Calculated properties

Within DFT-PBEsol, MgPb4S4Se (No. 12) is found to have a harmonic mean of the directional hole effective masses of 0.197 m_0, a G_H of 29.70 GPa, a modulus of elasticity (Hill average) of 75.24 GPa, a VRH Poisson's ratio of 0.267, an isotropic aggregate V_P of 3.617 km s⁻¹ and a transverse sound velocity v_t of the polycrystalline aggregate of 2.040 km s⁻¹.

Within r²SCAN+D3(BJ), LuAgOS (No. 67) (remark: doubtful) is found to have a harmonic mean of the directional hole effective masses of 0.665 m_0.

ordered ZnS0.25Se0.25Te0.5 (No. 156) was studied in DFT (LDA), where its harmonic mean of the directional hole effective masses equals 0.182 m_0.

Within r²SCAN+D3(BJ)-ATM, ordered YInSe0.5S2.5 (No. 8) is found to have a harmonic mean of the directional hole effective masses of 0.833 m_0 and a ΔE_mix vs. P3m1 YInSe3 and P3m1 YInS3 of 15.67 meV atom⁻¹.